{"formula": "CrW5Os2S8", "sg": "P1", "xc": "r2SCAN+rVV10", "remark": "doubtful: it includes the strain energy of another functional's geometry", "W3OsS4–Cr3OsS4 mixing energy (P-1 endmembers as reference) [meV per atom]": 3.711}